We ran r2SCAN+U on Zn2MnTeO6 (space group C2/c) and found that its magnetic moment is 0.00 μB/atom.
We ran r2SCAN+U on Ba5Ti4MoO15 (space group Cmmm) and found that its magnetic moment is 0.00 μB/atom.
We ran r2SCAN+rVV10 on TaNbTe4 (space group P-6m2) and found that its magnetic moment is 0.28 μB/atom.
We ran r2SCAN on Sr2ScUS6 (space group P2_1/c) and found that its magnetic moment is 0.00 μB/atom.